First-principles data

CS2 in Cmce, 1.5 GPa
functional: rVV10
volume per atom: 22.1 Å^3/atom

AlAs5B2In2 in Cm
functional: PBEsol+D3(BJ)
remark: doubtful: the gap is so narrow that the bands may be inverted
directionally averaged hole effective mass (harmonic mean): 0.068 m0

O3PtTe in P2_1/m
functional: revM06
computed E_g: 4.53 eV

AgCsTe2Zn in I-4m2
functional: HSEsol
computed lowest direct bandgap: 1.431 eV